Calculated properties

## IrCoGa2 (P4/mmm, no. 123)
hybrid DFT (HSE06) results
magnetic moment per atom: 0.25 μB/atom